DFT results

rev-vdW-DF2//r2SCAN+rVV10 run on N adsorbed on a freestanding WS₂ monolayer, coverage 0.72 per nm² (remark: not checked against measurements; at best metastable, as a reacted form is lower in r2SCAN+rVV10) finished: adsorption energy E_ads (negative = exothermic) = -1.48 eV, ΔE_ads relative to ½ N₂(g) = 3.68 eV
RPBE//rev-vdW-DF2 run on (CH₃)₃CNH₂/Mo(110) (remark: the same calculation in rev-vdW-DF2 missed its lab check) finished: E_ads (negative if bound) = -0.36 eV, E_form (ref. CH₄(g), NH₃(g), H₂(g)) = 2.97 eV
HSE06-D3//r2SCAN+rVV10 run on EtSH adsorbed on bare α-MoO3(010), coverage 0.77 per nm², intact (remark: not checked against measurements; the gap nearly closes, so it's sensitive to the cell and method) finished: adsorption energy E_ads (negative = exothermic) = -0.24 eV
r2SCAN+rVV10//rev-vdW-DF2 run on CO/W(110) (remark: the same calculation in rev-vdW-DF2 missed its lab check) finished: E_ads (negative if bound) = -2.33 eV, E_form (ref. CH₄(g), H₂O(g), H₂(g)) = 0.74 eV
rev-vdW-DF2 run on Al(N(CH3)2)2I adsorbed on Al-terminated θ-CuAl2(001) (remark: this method missed its lab check) finished: E_ads (negative if bound) = -2.85 eV, ΔEf (vs. Al(s), CH₄(g), NH₃(g), HI(g), H₂(g)) = -0.55 eV
r2SCAN+rVV10 run on atomic H adsorbed on AlN(10-10), with one F on each top Al and one H on each top N, coverage 1.08 per nm² (remark: not checked against measurements) finished: adsorption energy E_ads (negative = exothermic) = -0.11 eV, ΔE_ads relative to ½ H₂(g) = 2.23 eV
r2SCAN+rVV10//rev-vdW-DF2 run on C₂H₂/Rh(211) (remark: the same calculation in rev-vdW-DF2 missed its lab check; the slab's lower magnetic state isn't used) finished: E_ads (negative if bound) = -3.50 eV, formation energy w.r.t. CH₄(g) + H₂(g) = 1.41 eV
rev-vdW-DF2//r2SCAN+rVV10 run on W(NtBu)2(NMe2)2 adsorbed on dried amorphous SiO2, with strained, exposed Si and 1.4 free OH per nm², coverage 0.34 per nm², intact (remark: the same calculation in r2SCAN+rVV10 missed its lab check; one small patch, and a learned potential made the glass; the surface is metastable, as it has a lower form) finished: adsorption energy E_ads (negative = exothermic) = -2.88 eV